Simulation summary

Calculations on gaseous Al(N(CH3)2)3 (10 Pa in 100 Pa of N2) with unimolecular rate theory on r2SCAN-D4//PBE0-D3(BJ) (remark: the same calculation in ωB97M-V missed its lab check on main-group rates; the vapour is mostly oligomers, which may decompose faster; faster routes may be missing) yield a log10 of the total one-step unimolecular decomposition rate by way of monomers in s⁻¹ (100 °C) of -16.1, a log10 of the total one-step unimolecular decomposition rate by way of monomers in s⁻¹ (200 °C) of -8.3, a log10 of the total one-step unimolecular decomposition rate by way of monomers in s⁻¹ (300 °C) of -3.2, a log10 of the total one-step unimolecular decomposition rate by way of monomers in s⁻¹ (400 °C) of 0.4 and a temperature at which the total one-step unimolecular decomposition rate by way of monomers reaches 0.01 s⁻¹ of 330 °C.